First-principles data

Crystal, Symmetry, Case, Theory, Remark, Intragranular κ_lat along the a axis (grain size 100 nm) [W m⁻¹ K⁻¹], κL along b in a single 100 nm grain [W m⁻¹ K⁻¹], Lattice thermal conductivity along the c axis within a single 100 nm grain [W m⁻¹ K⁻¹]
BFMg2O3, Pnma, for T = 600 K, r²SCAN, -, 3.9, 5.7, 3.5
WMo3Te2Se2S4, P3m1, at 300 K, r2SCAN+rVV10, "metallic, and in good metals electrons carry most of the heat; the lattice part leaves out scattering by electrons, so may be too high", 25, 25, 0.28
BaSe4Tm2, Pnma, for T = 300 K, r2SCAN+rVV10, -, 1.2, 2.9, 1.3
Ba2F6La, Immm, for T = 300 K, r²SCAN, -, 2.1, 2.0, 2.1
CuLaS3Sr, Pnma, for T = 300 K, r²SCAN, -, 1.6, 2.2, 1.4
Ga3Ge2O14SbSr3, P321, for T = 600 K, r²SCAN, -, 1.1, 1.1, 1.3
Ca2O3Zn, Cmc21, for T = 600 K, r²SCAN, -, 3.0, 3.3, 6.5
Cu2F5, C2/c, at 300 K, r²SCAN, -, 2.7, 4.0, 5.5
AuBiO3, Pnma, for T = 300 K, r2SCAN+rVV10, -, 1.6, 6.7, 5.0
AgO8P2Ru, C2/m, for T = 300 K, r²SCAN, -, 2.3, 3.8, 1.6
Ca3Ga2N4, C2/c, for T = 600 K, r²SCAN, -, 2.0, 2.1, 2.4
AgIrS2, P21/m, for T = 300 K, r²SCAN, -, 9.5, 10, 5.6
Al2EuS4, Cccm, for T = 600 K, r²SCAN, -, 3.4, 0.86, 0.83
AuCuIn2Te4, I-42m, for T = 300 K, r2SCAN+rVV10, -, 0.75, 0.75, 0.57
HfS5Y2, Pnma, for T = 600 K, r²SCAN, -, 1.2, 1.6, 1.5
Ba3Nb2O9V, P-3m1, for T = 300 K, r2SCAN+U, -, 4.6, 4.6, 4.3
CoCrLa2O6, R-3, for T = 600 K, r2SCAN+U, -, 1.9, 1.9, 2.2
Ca2O5Te, C2/c, for T = 600 K, r²SCAN, -, 2.1, 1.9, 2.8
Ga4MnS8Zn, P-4, for T = 300 K, r²SCAN, -, 4.4, 4.4, 6.1
LaO4V, I41/a, for T = 600 K, r²SCAN, -, 2.5, 2.5, 2.0
BaMnP2S8, P-3, for T = 600 K, r²SCAN, -, 0.85, 0.85, 0.52
Cl6MoNa3, P-31c, for T = 300 K, r2SCAN+U+rVV10, -, 0.77, 0.77, 0.94
Bi2STe2, P21/m, for T = 300 K, r2SCAN+rVV10, -, 1.0, 0.75, 0.34
Na6P4W, P63mc, for T = 600 K, r²SCAN, -, 0.86, 0.86, 1.0
Ca2Mn(PO4)2·2H2O, P-1, for T = 300 K, r2SCAN+U, -, 3.2, 2.8, 2.5
O8Sr2Zr3, C2/m, for T = 600 K, r²SCAN, -, 2.0, 2.8, 3.0
SiZr3, P42/n, for T = 600 K, r²SCAN, "metallic, and in good metals electrons carry most of the heat; the lattice part leaves out scattering by electrons, so may be too high", 1.9, 1.9, 2.4
NiNb2O6, P321, at 300 K, r2SCAN+U, -, 2.7, 2.7, 3.8
AgScTe2, P-421m, for T = 300 K, r2SCAN+rVV10, -, 0.98, 0.98, 0.79
Cr2GaNaO8, C2/m, for T = 300 K, r²SCAN, -, 1.6, 3.5, 1.3
SrRh2(SeO3)4, P2/m, at 600 K, r²SCAN, -, 1.8, 2.8, 1.7
O8SnSrV2, C2/c, for T = 600 K, r²SCAN, -, 1.0, 1.4, 1.0